Calculated properties

Within r²SCAN+D3(BJ), SnGeS2Se2 [Cm] (remark: doubtful) is found to have an electron band mass of 0.39 mₑ.

Within DFT (r2SCAN), Mg4CdZnS6 [P2/m] (P = 2 GPa) is found to have an electron band mass of 0.33 mₑ.

KAlTe2 [P42/m] ((001) biaxial strain, ε = -1.5%) was studied in mBJ, where its electron band mass equals 1.07 mₑ.

Within rVV10, C6H12N2S4 [P-1] (P = 2 GPa) (remark: doubtful: the gap is so narrow that the bands may be inverted) is found to have an electron band mass of 0.46 mₑ.

Ba2Sr2SiGe [P-4m2] was studied in hybrid DFT (HSE06) (remark: doubtful), where its electron band mass equals 0.98 mₑ.

Within GLLB-SC, Sb2S3 [R-3c] is found to have an electron band mass of 0.40 mₑ.

C8H26Al2N4 [P-1] was studied in r²SCAN+D4 (remark: doubtful: the cell isn't fully relaxed), where its electron band mass equals 1.13 mₑ.

AlIn3Ge4O14 [R-3m] was studied in DFT (PBEsol), where its electron band mass equals 0.21 mₑ.

Within HSE06+D3(BJ), C17H15NO4 [P1] is found to have an electron band mass of 4.02 mₑ.

NaBeSb [P4/nmm] (on the lattice of NaBeAs) was studied in DFT (r2SCAN) (remark: doubtful: two programs disagree under PBEsol), where its electron band mass equals 0.46 mₑ.

Within BLYP, InS [Pnnm] is found to have an electron band mass of 0.34 mₑ. As measured, it has an electron mass of 0.4 m_e (orthorhombic).

Within rVV10, CrSBr [C2/m] is found to have an electron band mass of 0.58 mₑ.

Within HSE03, BePb3S4 [I-42m] is found to have an electron band mass of 0.83 mₑ.

Within DFT (PBEsol), InNbO4 [P2/c] ((001) biaxial strain, ε_∥ = +2%, ε_⊥ = 0) is found to have an electron band mass of 1.06 mₑ.

Within MGGAC, Tl2BaCd2Se4 [C2/m] is found to have an electron band mass of 0.30 mₑ.

Ag4CuCl5 [R3m] was studied in GFN1-xTB (tight binding), where its electron band mass equals 0.81 mₑ.

Within GAM, C12H8O2S [C2/c] (P = 1 GPa) is found to have an electron band mass of 3.56 mₑ.

Ag2Ge4O9 [Pca21] was studied in DFT (r2SCAN), where its electron band mass equals 0.31 mₑ.

Pb4O2TeSe [Amm2] was studied in r²SCAN+rVV10, where its electron band mass equals 0.43 mₑ.

Within DFT (PBEsol), ScBiSe3 [P21/m] is found to have an electron band mass of 0.54 mₑ.

Within mBEEF, CsRb2I3Br6 [C2/m] is found to have an electron band mass of 1.09 mₑ.

cubic CdS [F-43m] (uniaxial strain ∥ [110]: +2%) was studied in DFT (PBEsol), where its electron band mass equals 0.11 mₑ. In experiments on unstrained CdS (phase not stated), the electron mass is 0.21 m_e (averaged effective mass).

MgZnO2 [P3m1] (+3% uniaxial strain along [11-20], other dimensions held) was studied in DFT (PBEsol), where its electron band mass equals 0.24 mₑ.

Within DFT (r2SCAN), Ag4AlGa3Se8 [C2] is found to have an electron band mass of 0.11 mₑ.